Calculated properties

Calculations on D022 titanium trialuminide with WC yield a theoretical band gap E_g of 0.00 eV. In experiments on TiAl3 (phase not stated), the band gap is 0 eV (metallic, no gap).